{"formula": "Co₂WCl₇", "sg": "P2/c", "xc": "r2SCAN+U+rVV10", "cell volume per atom [Å^3/atom]": 26.2}